First-principles data

| Formula | Symmetry | Case | Theory | Remark | Result |
|---|---|---|---|---|---|
| decomposition of adsorbed CH3N(CH)CH2 to adsorbed CH3NCH2 and adsorbed CH on Al/Rh-terminated RhAl(110) | - | - | r²SCAN+rVV10//rev-vdW-DF2 | the same calculation in rev-vdW-DF2 missed its lab check | E_TS − E_IS, with the adsorbed reactant as initial state 1.34 eV |
| CH2C(O)CHCCH adsorbed on Sc/Si-terminated ScSi(010) (axes c < a < b) | - | - | RPBE//rev-vdW-DF2 | the same calculation in rev-vdW-DF2 missed its lab check | ΔE_f (vs. CH4(g), H2O(g), H2(g)) 6.36 eV |
| CNH2(a) → CNH(a) + H(a) on the Si-terminated (111) face of TiSi2, Strukturbericht C54 | - | - | harmonic transition-state theory on rev-vdW-DF2 | this method missed its lab check on barriers | log10 k_fwd (s⁻¹) at 200 °C 3.8; log10 k_fwd (s⁻¹) at 300 °C 5.4; log10 k_fwd (s⁻¹) at 400 °C 6.5 |
| the gas-phase dissociative ionization e⁻ + Ti(NEt2) → Ti⁺ + NEt2 + 2 e⁻ | - | - | CCSD(T)//ωB97X-D3(BJ) | not checked against measurements; a ground state's spin is unsure | thermodynamic threshold energy at 0 K 9.93 eV |
| 3-atom Ru cluster on TiN(111), with a full layer of O in the places of the next N, and H on one O in three | - | - | r²SCAN+rVV10 | an idealized termination; this method missed its lab check; reactions weren't searched for, so a lower one may exist | relative energy of the surface-bond-cleaving geometry versus the lowest-lying intact geometry -1.79 eV |
| p(2×1)-O/Mo(110) (0.5 ML, threefold hollow) | - | S atom (in C4H9S; bonded to C, and to 3 Mo of the surface) of reacted BuSH (split into C4H9S (on Mo) and H (on Mo)), coverage 0.89 per nm² | r²SCAN ΔSCF on r²SCAN+rVV10 geometries | its lab check passed, but had no case like this; other products may be lower | S 2p3/2 core-electron binding energy (CEBE) from E_F on a scale anchored to one measured line 162.26 eV |
| hydroxylated α-quartz SiO2(0001) surface with a geminal silanol density of 9.7 OH/nm² | - | etch step (*O)2Si(OH)2 + HCl(g) → (*O)2SiCl(OH) + H2O(g) (HCl replacing OH), 1.44 nm² cell | r²SCAN+rVV10 | the saddle may be that of another motion | ZPE correction to the activation energy from the adsorbed state 0.11 eV; ZPE correction to E_TS (referenced to separated reactants) 0.16 eV |
| atomic C adlayer on Si-terminated Mo3Si(110) | - | 1.35 nm² cell | rev-vdW-DF2 | lies above a mixture of thinner and denser layers in rev-vdW-DF2 | work function Φ at 3.0 nm⁻² 5.18 eV; Bader net charge per adsorbed species (mean) at 3.0/nm² -1.44 e |
| the gas-phase dissociative ionization e⁻ + Ru(NH2) → Ru⁺ + NH2 + 2 e⁻ | - | - | ωB97M-V//ωB97X-D3(BJ) | not checked against measurements; an atom's spin-orbit lowering may be too small | thermodynamic threshold energy at 0 K 9.70 eV |
| amorphous Al2O3 with 7.2 OH per nm² | - | bis(ethylcyclopentadienyl)ruthenium adsorbed, 1.11 nm² cell | HSE06-D3(BJ)//r²SCAN+rVV10 | not checked against measurements; includes a surface proton's move; one patch of a glass that a learned potential made; the slab has a lower form | adsorption energy for molecular (undissociated) adsorption, negative if favorable -1.28 eV |
| single Co adatom on free-standing pristine monolayer h-BN under 6% biaxial tensile strain | - | at the transition state for passing through | r²SCAN+rVV10 | - | vertical distance from the sheet midplane 0.00 Å; Bader charge on the Co atom 0.40 e; Hirshfeld magnetic moment of Co 0.96 μ_B; net spin moment 1 μ_B; shortest Co-N distance 1.76 Å; shortest Co-B distance 1.79 Å |
| gaseous RuCpCl(CO) | - | name: carbonylchloro(cyclopentadienyl)ruthenium | ωB97X-D3(BJ) | - | shortest distance from the central ruthenium atom to a ligand carbon atom 1.897 Å; max. central atom-ligand distance d(Ru-C) 2.206 Å; d(Ru–Cl) 2.275 Å; C-Ru-Cl bond angle 98 °; carbon–ruthenium–cyclopentadienyl angle 127 °; chlorine–ruthenium–cyclopentadienyl angle 135 ° |
| the gas-phase reaction Ti(NHtBu)4 → Ti(NH2)(NHtBu)3 + Me2C=CH2 | - | - | ωB97M(2)//PBE0-D3(BJ) | not checked against measurements | ΔH^‡(298 K), single step 269.2 kJ/mol |
| S_Si substitutional defect at the coincidence-site-lattice interface of Si-terminated CoSi2(111) with β-phase Si3N4(0001) | - | substituting for Si 2.3 Å from the interface plane, one solute atom per 0.49 nm², matched at 4:1 surface cells, rotated by 0°, Si3N4 strained by -1.2% and -1.2% | DFT-r2SCAN | not checked against measurements; an idealized interface, with no sites tried inside the Si3N4 | ΔE_seg from a substitutional site in bulk CoSi2 (negative = attractive) -0.04 eV |
| wurtzite AlN | P63mc | W on Al's site, in its lowest form at each charge | DFT-r2SCAN | not checked against measurements | (+3/+2) CTL above the VBM 1.17 eV; pressure coefficient of ε(+3/+2) − E_V -10 meV/GPa; pressure coefficient of the depth of the (+3/+2) charge transition level below the conduction band edge 52 meV/GPa |
| amorphous InGaZnO4 | - | O atom (bonded to 1 In and 2 Ga at 1.84 to 2.16 Å), defect-free, quenched sample 2 | DFT-r2SCAN | such values missed their lab check; a learned potential made the glass | ¹⁷O quadrupole coupling C_Q (eQV_zz/h) 4.86 MHz; EFG asymmetry parameter η 0.29 |
| gas-phase reaction SnF4(NHMe2) → SnF4 + HNMe2 | - | - | a collision-limit estimate on r²SCAN-D4//PBE0-D3(BJ) | not checked against measurements | upper limit of log10 k∞ (k∞ in s⁻¹) at 200 °C 2.5; upper limit of log10 k∞ (k∞ in s⁻¹) at 300 °C 5.3; upper limit of log10 k∞ (k∞ in s⁻¹) at 400 °C 7.2 |
| baddeleyite-type HfO2 | - | V_O-C_O associate, in its lowest form at each charge | DFT-r2SCAN | not checked against measurements | (0/−1) CTL above the VBM 3.74 eV; pressure coefficient of ε(0/-1) − E_V 5 meV/GPa; pressure coefficient of the depth of the (0/-1) charge transition level below the conduction band edge 0 meV/GPa |
| isolated Mo adatom at the B-type step (triangular microfacet) on Cu(111) | - | - | transition-state theory on RPBE with r²SCAN+rVV10's prefactor | the same calculation in r2SCAN+rVV10 missed its lab check on barriers; the adatom is metastable, as it's lower once it enters or rearranges the surface; the prefactor is assumed, and may be tenfold off; only a scale, as the barrier is under 3 kT | step-edge exchange rate per path for adatom descent at 250 °C 1e+11 s⁻¹; step-edge exchange rate per path for adatom descent at 400 °C 1.6e+11 s⁻¹ |
| Pt3Sb | I4/mmm | r2SCAN structure | LAK | - | ballistic conductance per unit area across the (001) plane 0.0591 ×10¹⁵ S/m²; ballistic conductance per unit area across the (100) plane 0.165 ×10¹⁵ S/m²; ballistic conductance per unit area across the (110) plane 0.170 ×10¹⁵ S/m²; ballistic conductance per unit area across the (101) plane 0.163 ×10¹⁵ S/m²; ballistic conductance per unit area across the (111) plane 0.169 ×10¹⁵ S/m² |
| reaction AlH2(acac)* → AlH(acac)* + H* on Ir(111) | - | acac: acetylacetonate | harmonic transition-state theory on optB88-vdW//rev-vdW-DF2 | the same calculation in rev-vdW-DF2 missed its lab check on barriers; a bond is so stretched that an adsorbate may be little more than its pieces | log10 k_fwd (s⁻¹) at 200 °C 12.8; log10 k_fwd (s⁻¹) at 300 °C 12.9; log10 k_fwd (s⁻¹) at 400 °C 13.0 |
| rutile SnO2 | P42/mnm | V_Sn-V_O associate, charge -1, spin 1/2, about C1 symmetry, nucleus: Sn with 6 O at 2.02 to 2.08 Å, 2.07 Å from the atom with the most spin | PBEsol on HSE06 geometries | - | net unpaired spin inside the atomic Voronoi polyhedron -0.006 electrons |
| Cl-terminated Si(111) with one Cl per top-layer Si atom | - | etch step (*Si)2SiCl2 + Cl2(g) → (*Si)SiCl3 + *SiCl (Cl2 breaking the Si-Si back bond; once the site has reacted with 1 Cl2), 1.15 nm² cell | HSE06-D3(BJ)//r²SCAN+rVV10 | not checked against measurements; a ligand bridges two atoms, which the equation doesn't show; an adsorbed atom starts beneath the surface; includes the strain of a crowded layer; other bonds change too | ΔE from the separated reactants to the product -0.50 eV |
| B1 MgO | - | O_i, charge +1, spin 1/2, about C2h symmetry, nucleus: O with 1 O at 1.32 Å and 3 Mg at 1.95 to 2.12 Å, part of the defect and with the most spin, mean of 2 alike | r²SCAN on HSE06 geometries | - | net unpaired spin inside the atomic Voronoi polyhedron 0.322 electrons |